Calculated properties

CdHgSn2Se2 in Pccm, 1 + 1 superlattice
functional: PBEsol+D3(BJ)
remark: doubtful
real refractive index (589 nm): 4.223